| crystal | space group | method | result |
|---|---|---|---|
| Sc$_2$In$_2$AlN$_5$ | No. 166 | DFT (r2SCAN) | computed band gap 1.84 eV |
| HfIn$_2$ | No. 123 | hybrid DFT (HSE06) | volume 23.7 Å³ per atom |
| PdPtZn$_{10}$ | No. 12 | DFT-PBEsol | volume 13.7 Å³ per atom |
| Al$_5$As$_2$Sb$_3$ | No. 119 | HISS+SOC | computed smallest direct gap 1.723 eV |